Simulation summary

interstitial molecular O2 in amorphous indium zinc oxide (In:Zn = 1:3), at a site beside a void where it rests at charge 0 as a triplet O2 molecule, with O bonded to Zn at 2.23 Å, and O bonded to In at 2.48 Å / HISS (remark: a learned potential made the glass; not checked against measurements, and a related check on crystals missed; one site in one model) / E_CBM - E(-2/0) 1.16 eV / E_CBM - E(-1/0) 1.71 eV / E_CBM - E(-2/-1) 0.61 eV
rutile germania (space group P4_2/mnm), Ti-for-Ge substitution, net magnetization 0 μB (q = 0), 1 μB (q = -1) / DD-r²SCAN / ΔQ (0/-1) 0.98 amu^½ Å / largest atomic displacement between the 0 and -1 charge states 0.07 angstrom
Cl in place of Ti at the (131) twin boundary in C54-phase TiSi2, solute density 1.37 per nm², axis labels chosen so that a < b < c / LAK + Landauer transport (remark: the same calculation in r2SCAN missed its lab check on pure metals' clean boundaries; may not be converged) / change in specific resistance relative to the clean grain boundary 0.040 fΩ m² / ASR (area-specific resistance) 1.95 fΩ m² / electron reflection coefficient R (mean) 55.0 % / Landauer conductance divided by cross-sectional area 0.2825 ×10¹⁵ S/m²
W(110)-supported Pt2 cluster, unreacted on the surface / RPBE (remark: the same calculation in r2SCAN+rVV10 missed its lab check) / energy of the heaped or upright form less the flat-lying form 3.30 eV
BuOH adsorbed on hydroxylated anatase TiO2(001), with 4.7 terminal OH per nm², coverage 0.78 per nm², intact / r²SCAN+rVV10 (remark: the real surface's reconstruction is left out) / net Bader charge of the adsorbate 0.09 e / vacuum-level change caused by the adsorbate -0.62 eV
aqueous reaction of HF2⁻ and NH4⁺ with Si(NH2)3-N(SiH3)2 (a model cluster for Si3N4) that breaks the Si–N bond, explicit solvation by 3 extra waters, 1 molar etchant in preassociated form, associative channel / PBE0-D3(BJ)/SMD//B3LYP-D4 (remark: this method missed its lab check) / Gibbs free energy of association of the separated reactants into the reactant complex at 25 °C 3.5 kJ mol⁻¹ / free energy of the Si–F bond-forming transition state TS1 relative to the isolated reactants at 25 °C 29.1 kJ mol⁻¹ / Gibbs energy change from the separated reactants to the first intermediate (adduct) at 25 °C -25.2 kJ mol⁻¹ / Gibbs free energy of TS2 (2 H transfers) relative to the separated reactants at 25 °C -0.1 kJ mol⁻¹ / second-intermediate free energy referenced to the free reactants (adduct, 25 °C) -19.4 kJ mol⁻¹ / relative Gibbs energy of the third transition state (Si-F bond formation, 25 °C, separated reactants = 0) 0.4 kJ mol⁻¹
step with initial state cyclo[CCH(O)CH2CH2CCHCH2CH]* and final state CCHCH2CHCCH2CH2CHO* on Ir (111) / rev-vdW-DF2 (remark: not checked against measurements) / ΔE of reaction with adsorbates at infinite separation -0.09 eV
non-crystalline Ta2O5, reaction Ta-O + NH3 → Ta-NH2 + H-O of one molecule with one Ta-O bond, transition state for attack on a representative 2.02 Å Ta–O bond, attacked Ta coordinated by 6 O, leaving O by 2 Ta at 167° to that bond / r²SCAN+rVV10 (remark: a learned potential made the glass; other bonds change too; the attacked bond doesn't fully break; a higher saddle may lie on the way) / Bader charge on the attacked Ta atom 2.95 e / Bader charge on the leaving O atom -1.27 e / AIM charge on the nitrogen atom from the reactant molecule -1.35 e / net Bader charge on the transferring H 0.65 e
TS for the abstraction Al(CH3)2Cl + CH3 → Al(CH2)(CH3)Cl + CH4 in the gas phase, on the S = 1/2 spin surface / ωB97X-D3(BJ) / imaginary-mode wavenumber (magnitude) 1705 cm⁻¹ / Hirshfeld charge of the first reactant fragment -0.01 e / total spin population on the atoms of the first reactant 0.47
[Fe(NH3)(OH)(H2O)4]²⁺ dissolved in water, octahedral, S = 5/2 / B3LYP-D4/C-PCM with 12 explicit outer waters / mean iron–ammonia bond length 2.134 angstrom / mean iron–oxygen distance for coordinated OH⁻ 1.882 angstrom / average Fe–OH₂ bond length 2.110 angstrom / number of hydrogen bonds donated to outer-sphere water molecules 11 / count of accepted hydrogen bonds from outer-sphere water 3
amorphous InGaZnO4 (a-InGaZnO4), In atom (neighbours O at 2.11, 2.14, 2.15, 2.15, 2.18 and 2.34 Å; nearest metal Ga at 3.07 Å; 4.5 Å from the defect) at interstitial H (charge 0; as H on metal; nearest metals Zn at 1.7 Å, In at 2.1 Å, In at 2.7 Å, In at 3.1 Å and Ga at 3.3 Å) / HSE06 on r²SCAN geometries (remark: a learned potential made the glass; the structure isn't a minimum in HSE06; this method's Ga and In couplings were 30 to 70% too small in two measured radicals; the isotropic part lacks core polarization; this form is never the stable one in HSE06) / a_iso(¹¹⁵In) -51.1 MHz / smallest-magnitude principal value of the ¹¹⁵In hyperfine tensor -41.0 MHz / principal hyperfine parameter Aii of ¹¹⁵In (second largest in magnitude) -56.0 MHz / ¹¹⁵In A-tensor principal value (largest by absolute value) -56.2 MHz
cubic tantalum metal (space group Im-3m), tin on a tantalum site at a coherent twin boundary (CTB) on (112), translated along the interface relative to the ideal geometry / RPBE on r²SCAN geometries (remark: not checked against measurements) / ΔE_seg (site adjacent to the fault plane, nearest position, negative = segregation favored) -0.067 eV
amorphous Si3N4 film surface with NH2 and NH site densities of 4.3 and 4.3 nm⁻², respectively, reaction N-H* + MoO2Cl2 → N-MoO2Cl* + HCl at a full inhibitor layer of trichloro(propyl)silane (bound by Si(nPr)Cl3 + H* → SiC3H7Cl2* + HCl; 2.6 per nm²), 1.16 nm² supercell / rev-vdW-DF2//r²SCAN+rVV10 (remark: not checked against measurements; from a constrained structure, not a true saddle; its edge-sharing tetrahedra may be unusually reactive; one patch of a glass that a learned potential made; the products lie above the transition state; the slab has a lower form) / ΔE‡ relative to the separated reactants 0.51 eV
tetragonal tungsten disilicide (space group I4/mmm), isolated 1.82 nm thick (110) slab, d = 8 ML, current parallel to [1-10], T = 300 K / PBEsol + non-self-consistent spin-orbit coupling on rescaled r²SCAN geometries (remark: not checked against measurements) / width-normalised ballistic conductance for a chemical potential shift of -0.2 eV 8.37 G₀/nm / width-normalised ballistic conductance for a chemical potential shift of -0.1 eV 7.98 G₀/nm / width-normalised ballistic conductance for a chemical potential shift of +0.1 eV 8.56 G₀/nm / width-normalised ballistic conductance for a chemical potential shift of +0.2 eV 8.29 G₀/nm
the gas-phase dissociative ionization e⁻ + TaF4(OH) → TaF3(OH) + F⁺ + 2 e⁻ / r²SCAN-D4//ωB97X-D3(BJ) (remark: not checked against measurements) / thermodynamic threshold energy at 0 K 23.64 eV
oxygen interstitial defect in a-In-Zn-O, In/Zn = 1/1, at a site where it rests at charge 0 as a peroxide ion, with O bonded to Zn at 2.16 Å, In at 2.18 Å, In at 2.30 Å, and O bonded to Zn at 2.16 Å, In at 2.16 Å, In at 2.39 Å / r2SCAN (remark: a learned potential made the glass; not checked against measurements, and a related check on crystals missed; the RPA puts such levels lower in energy; one site in one model) / E_CBM - E(-2/0) 0.58 eV
reaction CoCp(CO)2* → CoCp(CO)* + CO* on Co/Si-terminated CoSi(100) / rev-vdW-DF2 (remark: this method puts whole depositions too far uphill) / ΔE of reaction with adsorbates at infinite separation -1.27 eV
an isolated pair of neutral In and Bi atoms, lowest electronic state found, relative to the separate atoms / scalar-relativistic LDA (remark: not checked against measurements; lacks spin-orbit coupling, which matters here) / two-body interaction energy at 1.2 Å separation 142.5 eV / two-body interaction energy at 1.3 Å separation 91.35 eV / two-body interaction energy at 1.4 Å separation 58.72 eV / two-body interaction energy at 1.5 Å separation 37.69 eV / two-body interaction energy at 1.6 Å separation 23.97 eV / two-body interaction energy at 1.8 Å separation 8.957 eV
(110)-oriented silicon with hydrogen surface termination outside the reaction site, band of the Si-Cl stretch of Cl bonded to Si (one mode per cell) at the reacting site before the step SiH2Cl* → SiH* + HCl(g) (at two bonded surface atoms (Si-SiH2Cl and Si-H)), cell area 1.3 nm² / r²SCAN+rVV10 / ⟨d⟩ of the stretching bonds 2.067 angstrom / Cartesian force constant of the bonded pair projected onto the bond axis 14.2 eV/Å²
polar orthorhombic ZrO2 (space group 29) with a cation-site Ge fraction of 6.25%, biaxially strained (0%) (001) film, one Zr30Ge2O64 special quasi-random supercell, monodomain state, direction 1 the long axis and direction 3 the polar axis, with P measured from fluorite / LDA (remark: not checked against measurements) / C44 80 GPa / C55 74 GPa / C66 112 GPa
dissociation of adsorbed OOH into adsorbed OH and O on Ru(0001) / harmonic transition-state theory on optB88-vdW//rev-vdW-DF2 (remark: the same calculation in rev-vdW-DF2 missed its lab check on barriers; the path may not begin at the reactant's pose; no saddle was found on the path) / base-10 logarithm of the per-site reverse rate constant in s⁻¹ at 300 °C and unit coverages -17.6
monoclinic (P21/c) Hf0.5Zr0.5O2 with N on 1.56% of the anion sites and F on 1.56% of the anion sites, σ = 0, single SQS configuration, Hf16Zr16O62NF / r²SCAN+rVV10 / ρ 7.976 g/cm^3 / effective phonon frequency of the polar modes 350 cm⁻¹
gas-phase reaction Hf(NH2)2(NMe2)2 → Hf(NH2)(NMe2)2 + NH2 / a collision-limit estimate on CCSD(T)//PBE0-D3(BJ) (remark: not checked against measurements) / log10 of an upper bound on the high-pressure rate constant in s⁻¹ at 200 °C -30.4 / log10 of an upper bound on the high-pressure rate constant in s⁻¹ at 300 °C -22.0 / log10 of an upper bound on the high-pressure rate constant in s⁻¹ at 400 °C -16.1
the gas-phase reaction BH2(nPr) → BH3 + propene / ωB97M(2)//PBE0-D3(BJ) (remark: not checked against measurements) / molar enthalpy of reaction, Δ_rH_m, at 298 K 130.1 kJ mol⁻¹